formula & case & theory & remark & strain imposed on the film's plane through the basal lattice constant (positive if tensile) [%] & strain imposed on the film's plane through lattice constant c (positive if tensile) [%] \\
\hline
rutile TiO2 with 2 Al for Ti and 1 O vacancy in 8 formula units & lowest arrangement found, (110) film clamped to the lattice of RuO2, space group Cm & PBEsol & not checked against measurements; the film keeps a shear from its dopants' order & -1.80 & 4.96 \\
rutile TiO$_{2}$ with 1 Ti replaced by Mg and 1 oxygen vacancy in a supercell of 8 formula units & lowest arrangement found, (101) film clamped to the lattice of IrO2, space group P1 & PBEsol & not checked against measurements; for one orientation of the dopants; the film keeps a shear from its dopants' order & -2.97 & 6.09 \\